Computed values

We ran r2SCAN on the (100) surface of In2AlPAs2 (space group I-4m2) (6.2 Å film) and found that its surface energy γ is 0.8 J/m².